VMnGa in I4mm, no. 107 (-1.5% uniaxial strain along [001]) was studied in MN15-L, where its N(E) within ~0.2 eV of E_F equals 0.934 states/eV per atom and its mean Fermi speed equals 2.470 10⁵ m/s.
W₂IrRh in Cmmm, no. 65 was studied in BLYP, where its N(E) within ~0.2 eV of E_F equals 0.549 states/eV per atom and its mean Fermi speed equals 6.201 10⁵ m/s.